Simulation summary

Within r2SCAN on r2SCAN+rVV10 geometries, intact adsorbed SiMe3(OMe) on bare RuAl(110) (coverage 1.00 per nm²) (remark: at best metastable, as a reacted form is lower) is found to have a work function with the adsorbate present of 3.56 eV. one NO molecule on free-standing monolayer h-BN with a triangular nine-atom hole (six B and three N) whose 9 rim atoms each carry one H (permeation TS) was studied in HSE06-D3(BJ) on r2SCAN+rVV10 geometries, where its total magnetization equals 1 μ_B and its calculated Γ-point energy gap Eg in a supercell with 96 sheet atoms equals 2.05 eV. Within r2SCAN on HSE06 geometries, a substitutional cobalt atom (Co_{Si}) in Si (charge 0, spin 1/2, about C3v symmetry, nucleus: Si with 1 Co at 2.33 Å and 3 Si at 2.34 to 2.38 Å, 2.33 Å from the atom with the most spin, mean of 3 alike) (remark: not fully relaxed; may be spin-contaminated; the isotropic part lacks core polarization) is found to have a Si-29 contact hyperfine constant of 51.2 MHz and a b(²⁹Si) (A∥ = a + 2b) of 8.61 MHz. Within r2SCAN+rVV10, (Al, Ta) co-doped rutile TiO2 with 1 Al and 1 Ta on Ti sites in 8 formula units (most stable configuration found, (110)-oriented film coherently strained on IrO2, Cm symmetry) (remark: not checked against measurements; for one orientation of the dopants) is found to have a strain energy with respect to the stress-free structure of 147.4 meV per formula unit, an average in-plane normal stress (positive in tension) of 9.8 GPa, an in-plane misfit strain from the basal lattice constant (tensile positive) of -2.33 % and an εin-plane imposed through lattice constant c (tensile strain positive) of 6.89 %. Within CCSD(T)//ωB97X-D3(BJ), gaseous B(SiH3)3 (name: tris(silyl)borane) (remark: not checked against measurements) is found to have a vertical ionization potential of 9.99 eV, an IP_ad (cation rearranges during geometry optimization) of 8.78 eV, a vertical EA of 1.56 eV, an EA (adiabatic) of 1.94 eV and a vertical detachment energy (VDE) of the anion of 2.28 eV. A PKA on the Mg sublattice of MgO (Fm-3m, cubic) (184-atom simulation box at 0 K, individual trajectory at recoil energy 39.1 eV, 6 bonded O neighbours, impulse along [-0.03 0.87 1] at 41° to the direction towards one of them, Mg atom 3.0 Å forward along the recoil axis and 0.2 Å off it) was studied in r2SCAN molecular dynamics, where its kinetic energy of the primary knock-on atom at 34.77 fs equals 0.13 eV, its kinetic energy of the primary knock-on atom at 52.1 fs equals 0.21 eV, its kinetic energy of the primary knock-on atom at 77.99 fs equals 0.15 eV, its kinetic energy of the primary knock-on atom at 114.6 fs equals 0.47 eV, its kinetic energy of the primary knock-on atom at 173.94 fs equals 0.14 eV and its kinetic energy of the primary knock-on atom at 256.44 fs equals 0.01 eV. Within DFT (r2SCAN), TiN (Fm-3m, cubic) (stretched along [211], otherwise unconstrained) (remark: not checked against measurements) is found to have a critical engineering strain εc at peak tensile stress of 15 %. Within HISS, the hydrogen interstitial (H_{i}) in zincblende SiGe (ordered compound, not a random alloy, M_tot(q = +1) = 0 μB, M_tot(q = 0) = 1 μB, q = 0 in a local, not global, energy minimum) (remark: one charge is never the lowest (negative U); such values missed their lab check) is found to have a vertical transition energy for radiative electron capture, initial charge state +1 of 0.22 eV, an E_abs for electron photoemission to the conduction band from q = 0 (vertical) of 0.42 eV, a vertical emission energy for radiative capture of a hole by the defect in charge state 0 of 0.94 eV and a vertical photoionisation energy for hole release from charge state +1 of 1.14 eV. A Ti atom (bonded to 4 Cl, and to 4 Al of the surface) of intact adsorbed TiCl4 on bare Al(111) (coverage 0.91 per nm²) was studied in r2SCAN+rVV10, where its minimum bond distance r_min(Ti–Cl) equals 2.30 Å, its longest Ti-Cl bond distance equals 2.49 Å, its distance from Ti to the nearest surface Al atom equals 2.72 Å, its longest Ti–Al bond length to the surface equals 3.08 Å and its height above the topmost non-hydrogen atom of the adsorbate-free surface equals 2.3 Å. The initial uptake of TaCl5 after the inhibitor (dimethylamino)trimethylsilane (100 Pa; a full layer wherever it stays) on bare W(110) versus amorphous Si3N4 with 4.3 NH2 and 4.3 NH per nm² (precursor at 10 Pa) was studied in transition-state theory on rev-vdW-DF2//r2SCAN+rVV10 (no better than guessing on published processes) (remark: this method missed its lab check on sticking probabilities; first steps on ideal surfaces, not a film's selectivity; one patch of a glass that a learned potential made; the slab has a lower form; this approach missed its lab check on selectivity; uptake on W(110) is rough), where its log10 of the ratio of the uptake rate on W(110) to that on Si3N4 at 250 °C equals -2.5, its log10 of the ratio of the uptake rate on W(110) to that on Si3N4 at 400 °C equals -2.9 and its log10 of the ratio of the uptake rate on W(110) to that on Si3N4 at 550 °C equals -2.7. Within r2SCAN + transition-state theory, H at an interstitial site in amorphous Ga-Zn oxide (Ga:Zn = 1:2 at. ratio) (156-atom cell, configuration 3) (remark: a learned potential made the glass; the activation energy is too high, to judge by measurements) is found to have a common logarithm of the defect's effective diffusion coefficient in cm² s⁻¹, 100 °C, EF = EC, trapping at charge -1 included of -17.8, a common logarithm of the defect's effective diffusion coefficient in cm² s⁻¹, 200 °C, EF = EC, trapping at charge -1 included of -14.2, a common logarithm of the defect's effective diffusion coefficient in cm² s⁻¹, 300 °C, EF = EC, trapping at charge -1 included of -11.9 and a common logarithm of the defect's effective diffusion coefficient in cm² s⁻¹, 400 °C, EF = EC, trapping at charge -1 included of -10.3. Thiophene adsorbed on Mo (110), bare (10 Pa gas pressure, 1.12 nm² cell) was studied in transition-state theory on optB88-vdW//r2SCAN+rVV10 (remark: not checked against measurements), where its log10 θ_mol,eq (fractional, non-reactive) at 250 °C equals 0.0. an O vacancy with added H near the interface of HfO2 on Si(001) (0.3 Å into the amorphous HfO2 from interface 1, the upper (001) face of Si against HfO2) was studied in HISS (remark: one site in one model; the defect moves or rebonds away from this site; a nearby site is lower; the passivant doesn't stay bonded at the defect; includes a wider rearrangement of the stack; not checked against measurements), where its E(products) − E(reactants) for passivation by atom exchange with molecular H2, with εF at silicon midgap equals -1.12 eV. the aqueous complexation reaction [Ru(H2O)6]³⁺ + CO3²⁻ = [Ru(HCO3)(OH)(H2O)4]⁺ + H2O (ligand, in any protonation state: carbonate) was studied in r2SCAN-D4/SMD//B3LYP-D4 with 12 explicit outer waters (remark: the same calculation in ωB97M-V/SMD missed its lab check; the method's mean absolute error on like measurements is 1.9 log units), where its log10 of the stability constant at 25 °C equals 14.6. gaseous AsH2(OEt) (name: ethoxyarsine) was studied in CCSD(T)//ωB97X-D3(BJ) (remark: not checked against measurements; the ion is at best metastable), where its EA (adiabatic) equals -0.39 eV and its vertical detachment energy (VDE) of the anion equals 0.72 eV. Within r2SCAN with semicore states, an O atom (bonded to 3 In and 1 Zn at 2.11 to 2.19 Å) in amorphous In-Ga-Zn oxide (In:Ga:Zn = 4:1:1) (defect-free, quenched sample 1) (remark: such values missed their lab check; a learned potential made the glass; the sign means little, as η is near 1) is found to have a ¹⁷O QCC (C_Q) of 1.82 MHz. the reaction of TiI4 with SiH4 to form Ti(SiH3)I3 and HI in the gas phase was studied in r2SCAN-D4//ωB97X-D3(BJ) (remark: not checked against measurements), where its 298 K reaction enthalpy equals 167.9 kJ mol⁻¹. Within LAK + Landauer transport, the TiC(001)/Cu(111) (rock-salt/fcc) heterostructure (bottom-to-top order, 3:5 surface-cell match, maximum strain 1.3%, 14° twist between close-packed rows of successive crystals) (remark: the same calculation in r2SCAN missed its lab check on sharp joins of pure metals; an idealized interface) is found to have a specific resistance (resistance × area) of 41.3 fΩ m², an average reflected fraction of electrons incident from the lower TiC crystal of 92.5 %, an average electron reflection coefficient, incident from the top Cu of 97.9 % and a conductance per area from the Landauer formula of 0.02303 ×10¹⁵ S/m². Tantalum substituting for zirconium (Ta_{Zr}) in monoclinic ZrO2 (P21/c, monoclinic) was studied in hybrid DFT (HSE06) (remark: a lower state may be missing; this method missed its lab check on levels), where its PL FWHM (300 K, hole capture, initial charge 0) equals 0.65 eV. The reaction SiMe3* → SiMe2* + Me* (further dissociation; following SiMe3(NMe2) → SiMe3* + NMe2*; the grafted Si is bonded to three Cu of the surface) on bare Cu(111) facet (0.88 nm² surface cell) was studied in r2SCAN+rVV10, where its Bader charge on the reacting Cu atom in the transition state equals 0.08 e, its Bader charge on the reacting Si atom in the transition state equals 1.77 e and its Bader charge on the reacting C atom in the transition state equals -0.33 e. Gd-doped polar orthorhombic Hf0.5Zr0.5O2 (Pca2₁) with Gd on 6.25% of cation sites and charge-compensating vacancies on 1.56% of O sites (Hf15Zr15Gd2O63 SQS supercell, one configuration, matched to the polar phase's (111) plane at +1% biaxial strain, own lowest-energy orientation) was studied in r2SCAN+rVV10, where its average effective coordination number of O equals 3.4 and its average bond distance of O to its bonded neighbors equals 2.147 Å. Within r2SCAN ΔSCF on r2SCAN+rVV10 geometries, a surface O atom (bonded to 2 Hf, and to Mo of the adsorbate; 0.2 Å above the adsorbate-free surface's top heavy atom) beside reacted MoF6 (split into F5Mo (on Hf and O) and F (on Hf)) on bare monoclinic-phase HfO2 (-111) substrate (0.76 nm⁻² coverage) (remark: its lab check passed, but had no case like this; other products may be lower; less sure, as electrons probably drifted into a level that the hole pulls down) is found to have an O 1s core ionization energy (relative to the vacuum level of the surface with no adsorbate, calibrated using one experimental peak) of 537.11 eV, an O 1s core-level shift with respect to the substrate line of 1.63 eV and an O 1s core-level shift from the substrate line (final-state part only) of -0.13 eV. solid Ti2(C6H15NSi)2(NMe2)4 (C6H15NSi has SMILES CC(C)(C)[Si](C)(C)[N-2]) (molecular solid, space group: P21/c, formula units per primitive cell: 2) was studied in r2SCAN-D4//rev-vdW-DF2 (remark: the same calculation in rev-vdW-DF2 missed its lab check on differences between like compounds; melting and decomposition are ignored; this method overstates metal-organics' vapor pressures, on average over tenfold), where its base-10 logarithm of the vapor pressure in Pa at 25 °C equals -3.5, its base-10 logarithm of the vapor pressure in Pa at 125 °C equals 2.1, its base-10 logarithm of the vapor pressure in Pa at 175 °C equals 4.0, its base-10 logarithm of the vapor pressure in Pa at 225 °C equals 5.5 and its solid–vapour equilibrium temperature at 1 Torr equals 398 K. Within PBE0-D3(BJ) on r2SCAN+rVV10 geometries, one H2O molecule in amorphous Zr2Al2O7 network (lowest-energy interstitial site of one cell, centre 2.37 Å from the nearest pristine host atom, shortest contact with the host H···O 1.56 Å) (remark: not checked against measurements; a learned potential made the glass; for the intact gas, which may also react with the glass) is found to have a ΔE_sol (free gas → dissolved state, negative if exothermic) of -0.63 eV. Within r2SCAN+rVV10, adsorbed Ti cluster of size n = 6 on Ru(0001) (lowest-energy geometry found, no chemical reaction with the support) (remark: this method missed its lab check; a larger cell may hold a lower, longer shape; the program warned about an electronic state) is found to have a −E_form per atom of the adsorbed cluster, relative to isolated adatoms (positive = stable) of -0.21 eV, a single-atom removal energy, referenced to an isolated adatom on the surface of -0.43 eV, an E/atom above the bulk metal of -0.80 eV, a binding energy per atom relative to free atoms (positive = bound) of 5.67 eV, a ΔE of fission into supported clusters of size 4 and 2 of -0.62 eV and a ΔE of fission into supported clusters of size 3 and 3 of -0.94 eV. Within optB88-vdW//rev-vdW-DF2, adsorbed CHNC(CH3)NC on Ni(111) (remark: the same calculation in rev-vdW-DF2 missed its lab check) is found to have a formation energy relative to CH4(g), NH3(g) and H2(g) of 5.09 eV. Within DFT-PBEsol, the Si adatom on Si/Ti-terminated FeB-type TiSi(110) (ideal cut) (remark: not checked against measurements; another, rearranged cut of this plane is lower; this ideal face wouldn't be stable in equilibrium) is found to have an E_f^eff at 300 °C (relative to stoichiometric bulk) of -0.15 eV. the gas-phase reaction Si(NMe2)(OMe)3 → Si(OMe)3 + NMe2 was studied in ωB97M(2)//PBE0-D3(BJ) (remark: not checked against measurements), where its DH_298 (bond dissociation enthalpy) equals 434.1 kJ mol⁻¹. Within r2SCAN+rVV10, Be-doped polar orthorhombic HfO2 (Pca2₁) with Be on 9.38% of cation sites and charge-compensating vacancies on 4.69% of O sites (zero stress, single Hf29Be3O61 SQS, single domain, axis 1 ∥ long axis, axis 3 ∥ P (fluorite reference)) (remark: the polar phase is strongly distorted; a more distorted form of the stress-free polar phase is lower) is found to have a clamped-ion piezoelectric coefficient e33 of 0.49 C/m², an ionic contribution to the piezoelectric coefficient e33 of -1.20 C/m² and a clamped-ion C33 of 448 GPa. Within DFT (r2SCAN), the planar-constrained layered hexagonal phase of AlN with scandium occupying entire c-axis columns at a cation fraction of 41.7% (fully relaxed Al28Sc20N48 supercell) (remark: not checked against measurements) is found to have an energy relative to the wurtzite phase of 83.8 meV per formula unit. The reaction 1/2 H2(g) → H(surface) on amorphous InGaZnO4 slab with 3.4 H adatoms per nm² on its originally bare surface (1.16 nm² surface cell) was studied in r2SCAN+rVV10 (remark: not checked against measurements; a rebuilt layer, which a real surface needn't reach; one patch of a glass that a learned potential made), where its mean energy change of the reaction on going from zero to this coverage equals -0.84 eV. Within hybrid DFT (HSE06), gallium on the arsenic site (Ga_{As}) in CuAu-I ordered InGaAs2 (total magnetic moment 0 μB for q = 0 and 1 μB for q = -1) (remark: such energies were too low in their lab check) is found to have an E_abs for electron photoemission to the conduction band from q = -1 (vertical) of 0.24 eV and a vertical emission energy for radiative capture of a hole by the defect in charge state -1 of 0.39 eV.